Task: estimate the r²SCAN+SOC result for alpha-Sr2VO4 [I4/mmm] (+2% biaxial strain in the (001) plane).
Answer: magnetic moment 0.14 μ_B/atom

Q: What does PBEsol give for Mo2P3 [P-6m2] (+2.25% biaxial strain in the (0001) plane, other dimensions held) (remark: without LO-TO splitting)?
A: The maximum zone-center phonon frequency (no LO-TO splitting) is 528 cm^-1.

Task: estimate the r2SCAN result for CdHBr [P1, #1].
Answer: volume per atom 27.9 Å^3/atom

Task: estimate the MACE-MPA-0 (machine-learned potential) result for MnIr8 [I4/mmm] (remark: without LO-TO splitting).
Answer: maximum zone-center phonon frequency (no LO-TO splitting) 199 cm^-1

Task: estimate the PET-MAD-S 1.6 (machine-learned potential) result for Li<sub>3</sub>BiSe<sub>3</sub>S [Cm, #8] (remark: without LO-TO splitting).
Answer: maximum zone-center phonon frequency (no LO-TO splitting) 392 cm^-1

Task: estimate the r2SCAN result for YAuIn [P-62m, #189].
Answer: average DOS within approximately ±0.2 eV of the Fermi level 0.333 states/eV per atom

Q: What does r2SCAN give for TaNb<sub>2</sub>W<sub>3</sub>C<sub>3</sub> [P3m1, #156]?
A: The e-ph resistivity at room temperature (I ∥ ab) is 17.06 μΩ-cm, the phonon resistivity ρ<sub>ph</sub> parallel to c at room temperature is 24.70 μΩ-cm, the λ<sub>ep</sub> is 0.423 and the conduction-electron mean free path at room temperature is 6.880 nm.

Task: estimate the PBEsol result for MgSbAs [I2<sub>1</sub>2<sub>1</sub>2<sub>1</sub>, #24].
Answer: longitudinal sound velocity v<sub>l</sub> (polycrystalline) 3.347 km/s, transverse wave speed c<sub>T</sub> in a polycrystalline solid 1.767 km/s and Debye temperature from elastic constants 197.7 K

Task: estimate the r2SCAN result for MgYScCo<sub>2</sub> [I-4m2, #119].
Answer: wavenumber of the lowest-lying optical phonon at the Brillouin zone centre (negative if imaginary) 103.7 cm^-1

Q: What does HISS give for CuIn<sub>3</sub>Sb<sub>2</sub>Te<sub>2</sub> [P-4m2, #115]?
A: The theoretical smallest valence-to-conduction band gap at the same k-point is 0.899 eV.

Task: estimate the LDA result for tin disulfide [Fd-3m, #227] (-1.2% uniaxial strain along [001]).
Answer: volume per atom 22.2 Å^3/atom

Task: estimate the PBEsol result for tungsten digermanide [I4/mmm, #139] (+1% uniaxial strain along [110]).
Answer: average DOS within approximately ±0.2 eV of the Fermi level 0.281 states/eV per atom, mean Fermi velocity ⟨v<sub>F</sub>⟩ 4.498 10⁵ m/s, strain energy per atom 1.779 meV/atom and uniaxial stress σ (positive in tension) 3.838 GPa

Task: estimate the HSE06 result for Zr<sub>3</sub>NiCu<sub>2</sub>Al<sub>3</sub> [P-62m, #189].
Answer: volume per atom 16.3 Å^3/atom

Q: What does HSE12s give for Ag<sub>2</sub>Zn [I4/mmm, #139] (+2.4% biaxial strain in the (100) plane)?
A: The wavenumber of the lowest-lying optical phonon at the Brillouin zone centre (negative if imaginary) is 75.81 cm^-1.

Task: estimate the PET-OMat-S (machine-learned potential) result for YNiC<sub>2</sub> [Amm2, #38].
Answer: wavenumber of the lowest-lying optical phonon at the Brillouin zone centre (negative if imaginary) 191.0 cm^-1

Q: What does MACE-MPA-0 (machine-learned potential) give for LiFeF<sub>4</sub> [Cmmm, #65]?
A: The bulk modulus B<sub>0</sub> is 36 GPa.

Task: estimate the AM05 result for Ba<sub>2</sub>SrCl<sub>6</sub> [P-62m, #189] (remark: doubtful: it includes the strain energy of another functional's geometry).
Answer: formation energy from the elements -2.49 eV/atom

Q: What does PBEsol give for K2CrH5 [P4/mmm] (remark: not the ground state; doubtful)?
A: The direction-averaged hole mass m<sub>h</sub> (harmonic mean) is 6.421 m₀.

Q: What does r²SCAN+D3(BJ) give for Pd<sub>4</sub>CuGaP [P4/mmm, #123]?
A: The average DOS within approximately ±0.2 eV of the Fermi level is 0.426 states/eV per atom.

Q: What does r²SCAN+D3(BJ) give for CdZn<sub>4</sub>O<sub>2</sub>Te<sub>3</sub> [R3m, #160]?
A: The formation energy from the elements is -0.64 eV/atom.

Q: What does HSE06 give for Mg<sub>2</sub>Ni<sub>3</sub>As [R-3m, #166] (remark: doubtful: it includes the strain energy of another functional's geometry)?
A: The formation energy from the elements is -0.43 eV/atom.

Q: What does PET-OMat-S (machine-learned potential) give for Rh<sub>3</sub>NiGa<sub>2</sub> [P-3m1, #164] (+0.75% shear strain between [0001] and [11-20])?
A: The wavenumber of the lowest-lying optical phonon at the Brillouin zone centre (negative if imaginary) is 111.8 cm^-1.

Q: What does HSE06 give for dihafnium nitride [P-3m1, #164]?
A: The volume per atom is 15.6 Å^3/atom.

Q: What does HSE06 give for ZrSiP<sub>2</sub> [Pm, #6] (remark: without LO-TO splitting)?
A: The maximum zone-center phonon frequency (no LO-TO splitting) is 517 cm^-1.

Q: What does optB88-vdW give for half-Heusler HfPtGe [F-43m]?
A: The wavenumber of the lowest-lying optical phonon at the Brillouin zone centre (negative if imaginary) is 169.3 cm^-1.

Task: estimate the LDA+U result for SrPtSn<sub>2</sub>Si [I4mm, #107].
Answer: average DOS within approximately ±0.2 eV of the Fermi level 0.276 states/eV per atom

Q: What does r2SCAN give for Co<sub>4</sub>Ga<sub>3</sub>Ge [P4/mmm, #123] (+1% uniaxial strain along [110])?
A: The magnetic moment is 0.30 μ_B/atom.

Q: What does HISS give for MnCo3Ni [Cm] (remark: doubtful: the cell isn't fully relaxed)?
A: The average DOS within approximately ±0.4 eV of the Fermi level is 0.172 states/eV per atom, the spin polarization near E<sub>F</sub> is 23.59 %, the highest spin magnetic moment among all atomic sites is 4.221 μ_B and the E<sub>mix</sub> (ref. MnNi<sub>4</sub> and MnCo<sub>4</sub>, both I4/m) is -82.36 meV/atom.

Task: estimate the r²SCAN+D3(BJ) result for zinc-blende MgSe [F-43m].
Answer: average ε<sub>∞</sub> 4.244, directionally averaged long-wavelength refractive index 2.060 and extraordinary minus ordinary refractive index 0.000
Measurements on MgSe (phase not stated) find a refractive index of 2.44 (at 589 nm). Measurements on MgSe (rock salt, Fm-3m) find an electronic permittivity of 5.9.

Q: What does HSE06 give for A15 V<sub>3</sub>Ir (+1.5% shear strain between [001] and [110]) (remark: without LO-TO splitting)?
A: The maximum zone-center phonon frequency (no LO-TO splitting) is 332 cm^-1.

Q: What does LC-ωPBE give for BaSrPb [F-43m]?
A: The volume per atom is 46.3 Å^3/atom.

Task: estimate the r2SCAN result for CaLa<sub>2</sub>SnO<sub>6</sub> [R3, #146].
Answer: theoretical E<sub>g</sub> 4.60 eV